First-principles data

formula, system, theory, remark, result
t-HfO2:Sr (P42/nmc) with 3.12% Sr on the cation sublattice and 1.56% charge-compensating V_O on the O sublattice, "polar-phase (111) in-plane lattice, ε∥ = +3%, this phase in its lowest-energy epitaxial orientation, single quasirandom Hf31SrO63 supercell", r²SCAN+rVV10, "this method missed its lab check; the tetragonal cell is distorted, and is tetragonal only on average", "mean strain-clamped static permittivity, electronic plus ionic 25.0; static κ normal to the film at fixed strain, fourfold axis about 55° off the film normal 21.2; smallest principal value of εr^S (static) 20.2; ε2^S (static, ε1^S ≤ ε2^S ≤ ε3^S, principal values) 25.1; maximum principal static dielectric constant, strain-clamped 29.7"
reduced-density amorphous InGaZnO4 (ρ = 5.24 g cm⁻³), "O atom (bonded to 3 Ga; 3.87 Å from the defect) at an O vacancy (charge 0; the missing O was bonded to 1 Ga and 3 Zn; nearest metals Ga at 1.6 Å, Zn at 1.7 Å, Zn at 2.5 Å, Zn at 2.6 Å and Zn at 3.7 Å)", r2SCAN, not checked against measurements; a learned potential made the glass; with the core hole its sign may differ, initial-state contribution to the O 1s binding energy shift from the average over O atoms in the defect-free film 0.41 eV; initial-state O 1s core-level binding energy shift relative to the same atom in the defect-free structure 0.07 eV
a-InGaZnO (In:Ga:Zn = 4:1:1), "H atom (of a hydroxyl; nearest O at 0.978 and 1.87 Å; its O has In at 2.12 Å (which has 6 O), In at 2.12 Å (5 O), In at 2.38 Å (6 O)) at interstitial H (charge +1; as a hydroxyl; nearest metals In at 2.3 Å, In at 2.6 Å, Zn at 2.6 Å, In at 2.6 Å and In at 2.8 Å)", LAK on r²SCAN geometries, "such values missed their lab check, which had only other elements; a learned potential made the glass", C_Q(²H) 0.255 MHz; electric field gradient asymmetry parameter 0.07
an O vacancy near the interface of monoclinic HfO2(001) on amorphous SiO2, "2.2 Å into the amorphous SiO2 from interface 1, total charge 0, reaction: among the atoms of Si-Si + a free H atom, a step that breaks Si-Si and Si-O and forms Si-H", LC-ωPBE, one path at one site in one model; not checked against measurements, ΔE_rxn -1.17 eV
C on Si's site near the interface of nitrided SiO2 on 4H-SiC(11-20), "0.9 Å into the 4H-SiC from interface 2, at a site bonded to 1 C + 2 N + 1 O, Fermi level at the VBM of 4H-SiC, against graphite and Si", HISS, one site in one model; not checked against measurements, "formation energy, charge state +1 5.35 eV; formation energy, charge state 0 5.66 eV; formation energy, charge state -1 9.55 eV; formation energy, charge state -2 13.91 eV"
Si at the (10-11)[1-210] symmetric tilt grain boundary in hcp Ru, "substituted for Ru, areal solute concentration 2.53 atoms/nm²", r2SCAN, -, shortest Si-Ru contact 2.49 Å; net Bader charge of the Si solute atom 0.42 e; dilation normal to the GB plane relative to the clean GB -0.05 Å
gas-phase reaction AlH2(SiMe3) → AlH2 + SiMe3, -, ωB97M(2)//PBE0-D3(BJ), not checked against measurements, bond dissociation enthalpy at 298 K 286.0 kJ/mol
gas-phase dissociative ionization e⁻ + SiMe(NH2) → Si(NH2)⁺ + CH3 + 2 e⁻, -, r²SCAN-D4//ωB97X-D3(BJ), not checked against measurements, 0 K thermochemical limit for the reaction 9.88 eV
H at an interstitial site in amorphous Sn-Zn oxide (Sn:Zn = 1:2 at. ratio), "-1 charge, hydroxyl H on an O linked to Zn at 2.03, 2.03, 2.06 Å, next O at 1.75 Å from H", r2SCAN, a learned potential made the glass; this method's wavenumbers just missed their lab check, harmonic O–H stretch wavenumber 3349 1/cm; d(O–H) 0.983 Å; Bader charge on H 0.61 e
bare Cu(111), "reaction C2H5O* + H2 → EtOH + H* at a full inhibitor layer of ethanol (bound by EtOH → C2H5O* + ½ H2; 4.7 per nm²), 1.48 nm² cell", r²SCAN+rVV10, -, "Bader atomic charge of the O atom taking part in the reaction, at the transition state -1.13 e"
α-cristobalite SiO2(101) with 4.9 single silanols per nm², "etch step (*CH2)2(*O)SiF + CH3F(g) → (*CH2)(*O)SiF2 + *CH2(CH3) (CH3F breaking the Si-C back bond; CH2 in place of two of the site's O neighbours), 1.63 nm² cell", transition-state theory on RPBE//r²SCAN+rVV10, r2SCAN+rVV10 missed its lab check on barriers, "log10(rate/s⁻¹) per free site, from the gas at 1 Torr and 25 °C -59.6; log10(rate/s⁻¹) per free site, from the gas at 1 Torr and 250 °C -33.2; log10(rate/s⁻¹) per free site, from the gas at 1 Torr and 600 °C -18.9; log10 of the kinetic constant in s⁻¹ for the adsorbed molecule passing over the barrier at 25 °C -51.1"
gas-phase reaction InCl2(NC4H8) → InCl2 + NC4H8, NC4H8: pyrrolidino, a collision-limit estimate on ωB97M-V//PBE0-D3(BJ), not checked against measurements, log₁₀ of the upper-bound high-pressure-limit rate coefficient in s⁻¹ at 200 °C -5.5; log₁₀ of the upper-bound high-pressure-limit rate coefficient in s⁻¹ at 300 °C -1.1; log₁₀ of the upper-bound high-pressure-limit rate coefficient in s⁻¹ at 400 °C 2.0
H-free amorphous silicon oxycarbide with 9 at.% C (Si42C10O64 model), "reaction Si-C + H2 → Si-H + H-C of one molecule with one Si-C bond, scission of one typical 1.89 Å bond, first shell of attacked Si: 3 O + 1 C, of departing C: 4 Si, Si–C–Si angles involving this bond 107°, 114° and 117°", r²SCAN+rVV10, "barely checked against measurements; the glass is a bond-switching model; other bonds change too; probably about 0.2 eV too low, to judge by coupled cluster on molecules", ΔE‡ (relative to the separated gas molecule and glass) 3.11 eV; activation barrier ΔE‡ referenced to the molecule's most stable precursor state at the bond 3.24 eV
wurtzite aluminum nitride, "H-vacancy pair (H_i–V_Al), charge 0, Cs symmetry, local vibrational mode: the 2nd highest of 3, a bend or wag of H across its bond to N", r2SCAN, the ground state's spin is unsure, fraction of the mode's kinetic energy localized on the defect's H atom 0.84; mode kinetic energy fraction on N at 1.03 Å from the defect's H 0.11; vibration angle of the defect's H atom with respect to the c-axis 73 °
monoclinic zirconium oxide, "substitutional As on the Zr site (As_Zr), charge -2, spin 1/2, about C1 symmetry, nucleus: O with 3 Zr at 2.06 to 2.17 Å, 3.34 Å from the atom with the most spin", HSE06, "this charge is never the stable one; the sign means little, as η is near 1", CQ(¹⁷O) -0.71 MHz; asymmetry parameter η 0.95
the gas-phase dissociative ionization e⁻ + AlCl2(PH3) → AlCl(PH3) + Cl⁺ + 2 e⁻, -, CCSD(T)//ωB97X-D3(BJ), not checked against measurements, 0 K thermochemical limit for the reaction 16.30 eV